Calculated properties

Crystal & Space group & Case & Functional & Remark & Result \\
\hline
CaYCuSe2S & No. 63 & free holes & HSE06+SOC & - & Seebeck coefficient (1e+18 cm⁻³ doping, 300 K) 445 μV/K; Seebeck coefficient (1e+19 cm⁻³ doping, 300 K) 253 μV/K; Seebeck coefficient (1e+20 cm⁻³ doping, 300 K) 108 μV/K; Seebeck coefficient (1e+21 cm⁻³ doping, 300 K) 45 μV/K \\
Mg3BN3 & No. 123 & free holes & r²SCAN+SOC & The undoped crystal's own electrons and holes change the coefficient by 10 μV/K or more up to 10¹⁸ per cm³ at 600 K and up to 10¹⁹ at 900 K, and the second set's often at heavier doping and lower temperature too. Those values, of which some even have their sign reversed, hang on the gap, and on giving electrons and holes the same relaxation time. r2SCAN usually makes a gap too narrow. HSE06 gives these bands a gap of 1.26 eV & Seebeck coefficient (1e+18 cm⁻³ doping, 300 K) 710 μV/K; Seebeck coefficient (1e+19 cm⁻³ doping, 300 K) 511 μV/K; Seebeck coefficient (1e+20 cm⁻³ doping, 300 K) 313 μV/K; Seebeck coefficient (1e+21 cm⁻³ doping, 300 K) 124 μV/K \\
Ba2SiSe3S & P21/m & electrons & HSE06+SOC & - & Seebeck coefficient (1e+18 cm⁻³ doping, 300 K) -508 μV/K; Seebeck coefficient (1e+19 cm⁻³ doping, 300 K) -313 μV/K; Seebeck coefficient (1e+20 cm⁻³ doping, 300 K) -142 μV/K; Seebeck coefficient (1e+21 cm⁻³ doping, 300 K) -47 μV/K \\
thoreaulite (SnTa2O6) & - & free holes & HSE06+SOC & - & Seebeck coefficient (1e+18 cm⁻³ doping, 300 K) 559 μV/K; Seebeck coefficient (1e+19 cm⁻³ doping, 300 K) 361 μV/K; Seebeck coefficient (1e+20 cm⁻³ doping, 300 K) 171 μV/K; Seebeck coefficient (1e+21 cm⁻³ doping, 300 K) 41 μV/K \\
Cs2NaVO4 & No. 11 & free holes & r²SCAN+SOC & The holes are so heavy that they may hop rather than move in bands, which the calculation assumes & Seebeck coefficient (1e+18 cm⁻³ doping, 300 K) 808 μV/K; Seebeck coefficient (1e+19 cm⁻³ doping, 300 K) 609 μV/K; Seebeck coefficient (1e+20 cm⁻³ doping, 300 K) 412 μV/K; Seebeck coefficient (1e+21 cm⁻³ doping, 300 K) 219 μV/K \\
SrB2O4 & No. 60 & n-type conduction & HSE06+SOC & - & Seebeck coefficient (1e+18 cm⁻³ doping, 300 K) -412 μV/K; Seebeck coefficient (1e+19 cm⁻³ doping, 300 K) -220 μV/K; Seebeck coefficient (1e+20 cm⁻³ doping, 300 K) -75 μV/K \\
Zn3In2F8 & No. 12 & free holes & r²SCAN+SOC & - & Seebeck coefficient (1e+18 cm⁻³ doping, 300 K) 609 μV/K; Seebeck coefficient (1e+19 cm⁻³ doping, 300 K) 410 μV/K; Seebeck coefficient (1e+20 cm⁻³ doping, 300 K) 216 μV/K; Seebeck coefficient (1e+21 cm⁻³ doping, 300 K) 59 μV/K \\
Ba2Mg2P3 & C2/m & holes & HSE06+SOC & - & Seebeck coefficient (1e+18 cm⁻³ doping, 300 K) 523 μV/K; Seebeck coefficient (1e+19 cm⁻³ doping, 300 K) 327 μV/K; Seebeck coefficient (1e+20 cm⁻³ doping, 300 K) 143 μV/K; Seebeck coefficient (1e+21 cm⁻³ doping, 300 K) 8 μV/K \\
ThSe2 & No. 62 & free holes & HSE06+SOC & - & Seebeck coefficient (1e+18 cm⁻³ doping, 300 K) 406 μV/K; Seebeck coefficient (1e+19 cm⁻³ doping, 300 K) 226 μV/K; Seebeck coefficient (1e+20 cm⁻³ doping, 300 K) 115 μV/K; Seebeck coefficient (1e+21 cm⁻³ doping, 300 K) 48 μV/K \\
AuPO4 & No. 15 & free holes & r²SCAN+SOC & - & Seebeck coefficient (1e+18 cm⁻³ doping, 300 K) 761 μV/K; Seebeck coefficient (1e+19 cm⁻³ doping, 300 K) 563 μV/K; Seebeck coefficient (1e+20 cm⁻³ doping, 300 K) 366 μV/K; Seebeck coefficient (1e+21 cm⁻³ doping, 300 K) 176 μV/K \\
3C-SiC & - & n-type conduction & HSE06+SOC & - & Seebeck coefficient (1e+18 cm⁻³ doping, 300 K) -439 μV/K; Seebeck coefficient (1e+19 cm⁻³ doping, 300 K) -246 μV/K; Seebeck coefficient (1e+20 cm⁻³ doping, 300 K) -87 μV/K \\
ZnGeN2 & No. 14 & free holes & r²SCAN+SOC & - & Seebeck coefficient (1e+18 cm⁻³ doping, 300 K) 627 μV/K; Seebeck coefficient (1e+19 cm⁻³ doping, 300 K) 429 μV/K; Seebeck coefficient (1e+20 cm⁻³ doping, 300 K) 236 μV/K; Seebeck coefficient (1e+21 cm⁻³ doping, 300 K) 84 μV/K \\
antiperovskite Sr3SbN & Pm-3m & holes & r²SCAN+SOC & The undoped crystal's own electrons and holes change the coefficient by 10 μV/K or more up to 10¹⁸ per cm³ at 600 K and up to 10¹⁹ at 900 K, and the second set's often at heavier doping and lower temperature too. Those values, of which some even have their sign reversed, hang on the gap, and on giving electrons and holes the same relaxation time. r2SCAN usually makes a gap too narrow. HSE06 gives these bands a gap of 0.86 eV & Seebeck coefficient (1e+18 cm⁻³ doping, 300 K) 411 μV/K; Seebeck coefficient (1e+19 cm⁻³ doping, 300 K) 224 μV/K; Seebeck coefficient (1e+20 cm⁻³ doping, 300 K) 99 μV/K; Seebeck coefficient (1e+21 cm⁻³ doping, 300 K) 37 μV/K \\
Ca4Ta6O19 & I23 & holes & r²SCAN+SOC & - & Seebeck coefficient (1e+18 cm⁻³ doping, 300 K) 663 μV/K; Seebeck coefficient (1e+19 cm⁻³ doping, 300 K) 467 μV/K; Seebeck coefficient (1e+20 cm⁻³ doping, 300 K) 283 μV/K; Seebeck coefficient (1e+21 cm⁻³ doping, 300 K) 142 μV/K \\
C6H8BKN4 & No. 36 & free holes & r²SCAN+SOC & The holes are so heavy that they may hop rather than move in bands, which the calculation assumes & Seebeck coefficient (1e+18 cm⁻³ doping, 300 K) 802 μV/K; Seebeck coefficient (1e+19 cm⁻³ doping, 300 K) 604 μV/K; Seebeck coefficient (1e+20 cm⁻³ doping, 300 K) 406 μV/K; Seebeck coefficient (1e+21 cm⁻³ doping, 300 K) 211 μV/K \\
BaYGaS4 & P21/m & electrons & HSE06+SOC & - & Seebeck coefficient (1e+18 cm⁻³ doping, 300 K) -431 μV/K; Seebeck coefficient (1e+19 cm⁻³ doping, 300 K) -238 μV/K; Seebeck coefficient (1e+20 cm⁻³ doping, 300 K) -82 μV/K \\
HfZr2Pd4As4 & No. 6 & free holes & HSE06+SOC & - & Seebeck coefficient (1e+18 cm⁻³ doping, 300 K) -4 μV/K; Seebeck coefficient (1e+19 cm⁻³ doping, 300 K) -4 μV/K; Seebeck coefficient (1e+20 cm⁻³ doping, 300 K) -1 μV/K; Seebeck coefficient (1e+21 cm⁻³ doping, 300 K) 23 μV/K \\
rhombohedral BaBiO3 & - & free holes & HSE06+SOC & - & Seebeck coefficient (1e+18 cm⁻³ doping, 300 K) 658 μV/K; Seebeck coefficient (1e+19 cm⁻³ doping, 300 K) 459 μV/K; Seebeck coefficient (1e+20 cm⁻³ doping, 300 K) 260 μV/K; Seebeck coefficient (1e+21 cm⁻³ doping, 300 K) 63 μV/K \\
In3AsP2 & Cc & holes & HSE06+SOC & - & Seebeck coefficient (1e+18 cm⁻³ doping, 300 K) 466 μV/K; Seebeck coefficient (1e+19 cm⁻³ doping, 300 K) 274 μV/K; Seebeck coefficient (1e+20 cm⁻³ doping, 300 K) 121 μV/K; Seebeck coefficient (1e+21 cm⁻³ doping, 300 K) 45 μV/K \\
Y3Rh9Sn3Si2 & P-62m & electrons & HSE06+SOC & - & Seebeck coefficient (1e+18 cm⁻³ doping, 300 K) -5 μV/K; Seebeck coefficient (1e+19 cm⁻³ doping, 300 K) -5 μV/K; Seebeck coefficient (1e+20 cm⁻³ doping, 300 K) -6 μV/K; Seebeck coefficient (1e+21 cm⁻³ doping, 300 K) -10 μV/K \\
columbite-type MgV2O6 & Pbcn & holes & r²SCAN+SOC & - & Seebeck coefficient (1e+18 cm⁻³ doping, 300 K) 666 μV/K; Seebeck coefficient (1e+19 cm⁻³ doping, 300 K) 468 μV/K; Seebeck coefficient (1e+20 cm⁻³ doping, 300 K) 274 μV/K; Seebeck coefficient (1e+21 cm⁻³ doping, 300 K) 114 μV/K \\
Ba2SiS4 & No. 62 & free holes & HSE06+SOC & - & Seebeck coefficient (1e+18 cm⁻³ doping, 300 K) 672 μV/K; Seebeck coefficient (1e+19 cm⁻³ doping, 300 K) 474 μV/K; Seebeck coefficient (1e+20 cm⁻³ doping, 300 K) 278 μV/K; Seebeck coefficient (1e+21 cm⁻³ doping, 300 K) 100 μV/K \\
Ca6Ge2O & No. 225 & n-type conduction & r²SCAN+SOC & The undoped crystal's own electrons and holes change the coefficient by 10 μV/K or more up to 10¹⁸ per cm³ at 600 K and up to 10¹⁹ at 900 K, and the second set's often at heavier doping and lower temperature too. Those values hang on the gap, and on giving electrons and holes the same relaxation time. r2SCAN usually makes a gap too narrow. HSE06 gives these bands a gap of 0.79 eV & Seebeck coefficient (1e+18 cm⁻³ doping, 300 K) -369 μV/K; Seebeck coefficient (1e+19 cm⁻³ doping, 300 K) -184 μV/K; Seebeck coefficient (1e+20 cm⁻³ doping, 300 K) -57 μV/K; Seebeck coefficient (1e+21 cm⁻³ doping, 300 K) -27 μV/K \\
Ag2CdSiSe4 & I-42m & holes & r²SCAN+SOC & The undoped crystal's own electrons and holes change the coefficient by 10 μV/K or more up to 10¹⁹ per cm³ at 900 K, and the second set's often at heavier doping and lower temperature too. Those values hang on the gap, and on giving electrons and holes the same relaxation time. r2SCAN usually makes a gap too narrow. HSE06 gives these bands a gap of 1.40 eV & Seebeck coefficient (1e+18 cm⁻³ doping, 300 K) 590 μV/K; Seebeck coefficient (1e+19 cm⁻³ doping, 300 K) 392 μV/K; Seebeck coefficient (1e+20 cm⁻³ doping, 300 K) 199 μV/K; Seebeck coefficient (1e+21 cm⁻³ doping, 300 K) 63 μV/K \\